First-principles data

Within r2SCAN, N-doped m-Hf0.5Zr0.5O2 (P21/c), 6.25% of anion sites substituted, with 3.12% compensating O vacancies (zero stress, one Hf16Zr16O58N4 special quasirandom structure (SQS)) (remark: not checked against measurements) is found to have a one third of the trace of the optical dielectric tensor of 4.83.
Within BEEF-vdW on rescaled rev-vdW-DF2 geometries, a single Mg dopant replacing a host atom 4.4 Å under the Mo(110) surface (remark: the same calculation in rev-vdW-DF2 missed its lab check on pure metals) is found to have a substitution energy of Mg for Mo relative to bulk Mg and bulk Mo of 0.75 eV.
Within scalar-relativistic r2SCAN, an isolated W⁰–Pt⁰ atom pair (lowest state identified, atoms colliding head-on, vs. initial relative kinetic energy) (remark: not checked against measurements; lacks spin-orbit coupling, which matters here) is found to have an apsis of the collision at 1 eV of 1.801 Å, an apsis of the collision at 3 eV of 1.745 Å, an apsis of the collision at 10 eV of 1.622 Å, an apsis of the collision at 30 eV of 1.450 Å and an apsis of the collision at 100 eV of 1.219 Å.
the gas-phase dissociation AlMe2(nBu)⁺ → AlMe(nBu) + CH3⁺ was studied in ωB97M-V//ωB97X-D3(BJ) (remark: not checked against measurements), where its dissociation energy at 0 K equals 5.27 eV.
Within rev-vdW-DF2//r2SCAN+rVV10, the reaction Hf* + 4 Cl* + Hhfac(g) → Hf vacancy + HfCl3(hfac)(g) + HCl(g) at a top Hf atom (originally bonded to 4 O and 3 Cl) on chlorinated monoclinic HfO2(-111) surface at a Cl coverage of 9.2 nm⁻² (1.31 nm² supercell) (remark: r2SCAN+rVV10 missed its lab check on which materials etch; includes the strain of a crowded layer; may include a rearrangement of the surface) is found to have an overall reaction energy, normalized per atom removed of 0.64 eV.
Within HSE06 on r2SCAN geometries, the γ-line for a rigid shift of 1/3[1-100] on the (0001) plane of hexagonal GaN (P6_3mc) (glide set, 3% normal extension of the slip plane, enthalpy-type fault energy at the fixed normal stress this strain produces) (remark: not checked against measurements) is found to have an unstable stacking fault energy γ_usf with relaxation only normal to the slip plane of 1758 mJ/m² and a GSFE at full slip (normal relaxation only) of 58.5 mJ/m².
indium incorporated at one Al lattice site 1.1 Å beneath the Al3Ta(110) surface (Al-terminated) was studied in BEEF-vdW on rescaled rev-vdW-DF2 geometries (remark: the same calculation in rev-vdW-DF2 missed its lab check on pure metals), where its substitutional incorporation energy (In source: gaseous InH3 minus 3/2 H2, Al sink: crystalline Al) equals -1.08 eV and its solute segregation energy (zero at the corresponding site 4.0 Å deep, negative where this site is more stable) equals -0.51 eV.
Cleavage through a sheet of Sn on Cu sites in the (100) plane of Cu (Fm-3m) (3.92 Sn per nm² or 1 per 4 primitive cells of the plane, neutral cell, cut between atomic planes 1.79 Å apart) was studied in RPBE on rescaled r2SCAN geometries (remark: the same calculation in r2SCAN missed its lab check), where its change in relaxed cleavage energy per tin atom (energy of segregation from the crystal to the cleaved surface, negative means embrittlement) equals -1.18 eV and its relative change in relaxed cleavage energy compared with the pristine crystal equals -28.1 %.